First-principles data

Compound; Symmetry; Theory; E(VB) − E(VB−1) [eV]
ZnK₃F₅; I4/mcm; r2SCAN; 0.00
BaBeTiO4; Cm; r2SCAN; 0.07
C22H23ClN2O3; P1; r2SCAN+rVV10; 0.15
Cu₃YTe₃; R3̄; r2SCAN; 0.00
Rb₅FrF₆; C2/m; r2SCAN; 0.00
LiBa2IO6; Fm-3m; r2SCAN; 0.00
CuNa₅O₄; P4/nmm; r2SCAN; 0.38
TlCsSiSeS₂; C2/m; r2SCAN+rVV10; 0.02
Au₂RbSbSe₄; I222; r2SCAN+rVV10; 0.56
VMg₂AcN₄; Pmn2₁; r2SCAN; 0.08
ZrAgNaCl₆; P3̄1c; r2SCAN+rVV10; 0.00
dipotassium hexabromoplatinate; C2/m; r2SCAN+rVV10; 0.01
IGZO; R3m; r2SCAN; 0.00
C₂H₆AlCl₃Se; Pbcm; r2SCAN+rVV10; 0.00
LaHAt₂; P6₃/mmc; r2SCAN+rVV10; 0.00
potassium hexafluoroaurate(V); R3̄m; r2SCAN; 0.13